Simulation summary

Compound, Symmetry, Case, Theory, Remark, Result
SnCSi6, P-42m, +2.25% uniaxial strain along [001], LDA, -, "energy relative to the unstrained cell 3.098 meV/atom; uniaxial stress, positive in tension 2.484 GPa"
rock-salt NaH, -, "+1% biaxial strain in the (001) plane, other dimensions held", PBEsol, -, "energy relative to the unstrained cell 0.433 meV/atom; mean in-plane stress, positive in tension 0.553 GPa"
FeB-type TiSi, Pnma, +2% biaxial strain in the (100) plane, MACE-MPA-0 (machine-learned potential), -, "energy relative to the unstrained cell 8.160 meV/atom; mean in-plane stress, positive in tension 4.414 GPa"
MoTiZr2Se8, P2/m, "-4.5% uniaxial strain along [010], other dimensions held", PBE+D3(BJ), -, "energy relative to the unstrained cell 17.39 meV/atom; uniaxial stress, positive in tension -5.980 GPa"
ordered Sc0.5Al0.5N, Cm, "+3% uniaxial strain along [001], other dimensions held", PET-OMat-S (machine-learned potential), -, "energy relative to the unstrained cell 4.891 meV/atom; uniaxial stress, positive in tension 4.333 GPa"
In2Na2GeS6, Cc, -1.6% uniaxial strain along [001], PET-MAD-S 1.6 (machine-learned potential), -, "energy relative to the unstrained cell 0.806 meV/atom; uniaxial stress, positive in tension -0.616 GPa"
ordered Hf0.8Zr0.2Se2, P-3m1, -0.8% biaxial strain in the (0001) plane, SevenNet-l3i5+D3(BJ) (machine-learned potential), -, "energy relative to the unstrained cell 1.167 meV/atom; mean in-plane stress, positive in tension -0.967 GPa"
high quartz (SiO2), -, +4.5% biaxial strain in the (0001) plane, PET-OMat-S (machine-learned potential), -, "energy relative to the unstrained cell 25.10 meV/atom; mean in-plane stress, positive in tension 6.312 GPa"
TiSiC2, Cm, "+2.4% biaxial strain in the (001) plane, other dimensions held", PET-OMat-S (machine-learned potential), -, "energy relative to the unstrained cell 16.78 meV/atom; mean in-plane stress, positive in tension 8.973 GPa"
beta′-ZnAg, Pm-3m, "-2.25% biaxial strain in the (001) plane, other dimensions held", LAK, doubtful, energy relative to the unstrained cell 10.82 meV/atom
Fe2MgO4, I41/amd, +0.8% biaxial strain in the (100) plane, rigid-ion Morse (force field), doubtful, "energy relative to the unstrained cell 1.253 meV/atom; mean in-plane stress, positive in tension 2.423 GPa"
Mg2LaKO4, P4/mmm, -3% biaxial strain in the (001) plane, PET-OMat-S (machine-learned potential), -, "energy relative to the unstrained cell 26.82 meV/atom; mean in-plane stress, positive in tension -10.01 GPa"